Calculated properties

Calculations on the (100) surface of GeSiTi₂ (C2/m, #12) (4.4 Å film) with WC yield an E_vac − EF of 3.69 eV. Calculations on Cs₅NaO₁₂Rb₆ (Pmm2, #25) with PBEsol yield an orientationally averaged effective hole mass (harmonic average) of 3.623 m_0.